First-principles data

Within r²SCAN, Si on Ga's site at the Ga core of the Lomer edge dislocation in GaAs (space group F-43m) (Burgers vector 1/2⟨110⟩, line along ⟨110⟩, glide plane (001), core structure: 5/7 ring, one defect per 16.0 Å of line) (remark: the crystal between the cell's cores is strongly sheared) is found to have a nearest-neighbor distance of Si in bulk, q = +1 of 2.40 Å and a Lowdin charge of Si, bulk defect in charge state +1 of 0.38 e.
Within PBEsol on r2SCAN geometries, Pt at an W site in a-Ni₅₅W₄₅ (unweighted average over sites) (remark: not checked against measurements; a learned potential made the glass; only 1 site gave a value) is found to have a substitution energy relative to bulk Pt and bulk W of -0.32 eV.
Tc on Ti's site in rutile TiO2 (space group P42/mnm) (charge -1, spin 1, about D2h symmetry, nucleus: O with 3 Ti at 1.92 to 2.02 Å, 3.5 Å from the atom with the most spin, mean of 4 alike) was studied in r2SCAN on HSE06 geometries (remark: in a test radical the isotropic part was over 25% off the all-electron value), where its ¹⁷O Fermi contact term equals 0.59 MHz and its ¹⁷O dipolar hyperfine coupling T (A∥ = a_iso + 2T) equals -0.12 MHz.
Within HSE06 on r2SCAN geometries, an O atom (bonded to 3 In and 1 Ga; 2.72 Å from the defect) at an O vacancy (charge +2; the missing O was bonded to 3 In; nearest metals In at 2.2 Å, In at 2.5 Å, In at 3.1 Å, Ga at 3.5 Å and In at 3.5 Å) in amorphous mixed oxide of indium, gallium and zinc in the atomic proportions 3:1:1 (remark: such values missed their lab check; a learned potential made the glass) is found to have an electric quadrupole coupling constant C_Q of the O-17 nucleus of 3.57 MHz.
Within r2SCAN+rVV10, a loss peak (mostly the O-H stretch of OH bonded to Ga and In) in the infrared difference spectrum (after less before, reacting groups only, field normal to the surface, 20 cm-1 line width) of the step O-H* + WF6 → O-WF5* + HF on a-InGaZnO₄ terminated by OH at an areal density of 6.9 nm⁻² (cell area 1.2 nm²) (remark: such values missed their lab check in r2SCAN+rVV10; one small patch, and a learned potential made the glass; the product may have lower forms) is found to have a harmonic frequency of 3767 cm⁻¹.
Within r2SCAN with HSE06 band edges, Ti on Al's site in InAl3As4 (space group P-43m) (an ordered alloy) (remark: this method missed its lab check on levels) is found to have a zero-phonon line for electron capture in charge state +1 of 1.29 eV, a lattice relaxation energy for electron capture by the +1 charge state of 0.14 eV, an average phonon energy for electron capture in charge state +1 of 33 meV, a lower-bound Huang-Rhys factor for capture of an electron by the defect with charge +1 of 4.3, a classical electron capture barrier ΔEb (initial charge +1) of 2.33 eV and an emission bandwidth at 300 K for electron capture by a center of charge +1 of 0.21 eV.
Within r2SCAN+rVV10, a rearranged form of bare C54-TiSi2(001), after adsorbing 0.6 F per nm² (1.57 nm² cell) (remark: a rebuilt layer, which a real surface needn't reach; from a provisional projection) is found to have an ICOHP before modification, averaged over the intact back bonds to the Si and Ti neighbors of surface Ti that goes on to bind 1 added F of -1.90 eV and an average ICOHP of intact back bonds to Si and Ti after modification, for surface Ti bonded to 1 added F of -1.86 eV.
The reaction Zn-O + H2 → Zn-H + H-O of one molecule with one Zn-O bond in a-ZnSnO₃ (one representative bond, r = 2.07 Å, attacked atom Zn (neighbors O ×4), leaving atom O (neighbors Zn ×3, Sn ×1, angles to the bond 80°/109°/125°)) was studied in rev-vdW-DF2 on r2SCAN+rVV10 geometries (remark: barely checked against measurements; a learned potential made the glass; other bonds change too; probably about 0.2 eV too low, to judge by coupled cluster on molecules; the search is unsure in glasses with a metal; reducing the cations instead may be far more favourable; includes the molecule's move from another atom, where it may react more easily; a higher saddle may lie on the way), where its activation energy relative to the molecule's lowest-energy state next to the bond equals 1.16 eV.
Within all-electron r2SCAN ΔSCF on r2SCAN+rVV10 geometries, an O atom (bonded to C) of gaseous trifluoroacetic acid (CF3COOH) (gas phase, single molecule) is found to have an O 1s binding energy shift relative to O bonded to 2 H in gas-phase H₂O of -0.49 eV.
the reaction WOF4* → WOF3* + F* on Si-terminated tetragonal WSi2(112) precovered with 14.5 F per nm² (1.24 nm² cell) was studied in rev-vdW-DF2 (remark: this method missed its lab check on clean surfaces' barriers; the layer has a lower arrangement that the search missed; the surface itself rearranges; the layer rearranges into a higher form than its reference, and a lower one may exist; may include a further rebuilding of the surface; it binds differently on the clean surface; the clean surface's value is doubtful), where its difference in gas-referenced transition-state energy between the covered and clean surfaces (covered − clean) equals 1.99 eV.
The reaction B-N + CH3OH → B-OCH3 + H-N of one molecule with one B-N bond in a-SiBCN containing 8 at.% H (Si₂₈B₂₄N₅₄C₈H₁₀ cell) (at a 1.44 Å bond chosen as representative, where the B under attack is bound to 2 N and 1 C and the departing N to 2 B and 1 Si, that N having back bonds at 117° and 121° to the bond) was studied in r2SCAN+rVV10 (remark: barely checked against measurements; the glass is a bond-switching model; this glass's gap and easiest reactions may be those of defects; probably about 0.2 eV too low, to judge by coupled cluster on molecules; the attacked bond doesn't fully break; counted from a lower form of the glass), where its barrier height ΔE‡ relative to the infinitely separated molecule and glass equals 1.16 eV.
The band of the W-C stretch of CH bonded to two C and W (mixed with the skeletal bend at CH bonded to two C and three W; bend of CH bonded to two C and W; the higher in wavenumber of 2 such; one mode per cell) at the reacting site after the step RuCp2 → Ru(C5H5)* + C5H5* on bare W(110) surface (cell area 1.1 nm²) was studied in GGA-PBEsol (remark: not checked against measurements; the product may have lower forms), where its IR intensity per cell with the field normal to the surface equals 0.1 km/mol.